| Crystal | Space group | Method | Density [g/cm³] | Formation energy with respect to competing phases [meV/atom] | Energy of cohesion [eV per atom] | N(EF) [per eV per atom] |
|---|---|---|---|---|---|---|
| Ti2ZnGe3 | Amm2 | r2SCAN | 6.69 | 46 | 4.14 | 0.47 |
| Sc2BiTe | Pbcm | r2SCAN+rVV10 | 6.71 | -16 | 4.50 | 0.49 |